{"compound": "a C vacancy near the interface of SiO2 on 4H-SiC(11-20)", "system": "0.8 Å into the 4H-SiC from interface 2, at a site bonded to 1 O + 3 Si", "method": "HISS", "remark": "one site in one model; the defect moves or rebonds away from this site; includes a wider rearrangement of the stack; the same calculation in HSE06 missed its lab check", "+2/0 trap level above the valence band edge of 4H-SiC [eV]": 2.56}